First-principles data

CuGa3Mn4 (space group I4/mmm, tetragonal) by r2SCAN → formation enthalpy -0.16 eV/atom
PdSr2 (space group Fm-3m, cubic) by r2SCAN → crystallographic density Dx 4.52 g cm⁻³, E_coh per atom 2.99 eV/atom, electronic DOS g(EF) 0.20 per eV per atom
Cs5F11Ni2Rb2 (space group I4/mmm, tetragonal) by r2SCAN → formation enthalpy -2.74 eV/atom
AgKO2 (space group C2/m, monoclinic) by r2SCAN+rVV10 → crystallographic density Dx 4.74 g cm⁻³, ΔE vs. competing phases 17 meV atom⁻¹, E_coh per atom 3.25 eV/atom
LiCrO2 (space group Cmc21), species: Li by r2SCAN+U → reaction energy for loss of lithium as a solid 3.30 eV per Li atom, relative mass loss Δm/m0 for the first Li removal step 4.6 %
Cl2STi2 (space group P-3m1, trigonal), nonmagnetic calculation by rev-vdW-DF2 → atomic volume 18.6 Å³/atom
NaAlSe2 (space group I-42d) by the RPA on formation and cohesion (on PBEsol's orbitals) → random-phase-approximation (RPA) formation energy -1.25 eV/atom, RPA atomization energy per atom 3.45 eV/atom
FeMnSc2Si2 (space group Pmc21, orthorhombic), transition: Néel by r2SCAN linear response, Monte Carlo → T_N (linear response) 444 K
Mg3N4W (space group I-42m, tetragonal) by r2SCAN → total magnetic moment per atom 0.00 μB/atom
CaIn4Ir (space group Pmma, orthorhombic) by r2SCAN → atomic volume 23.2 Å³/atom
CuMn3S4Tl (space group Cmme, orthorhombic), transition: Néel by r2SCAN fit to orders, mean field → molecular-field Néel point (fit to ordered spin states) 1602 K
FeSiTh (space group I41md, tetragonal) by PBE → formation enthalpy -0.52 eV/atom